Simulation summary

| Formula | Symmetry | Method | Average volume per atom [A^3/atom] |
|---|---|---|---|
| GaLa | Pm-3m, no. 221 | r2SCAN | 26.9 |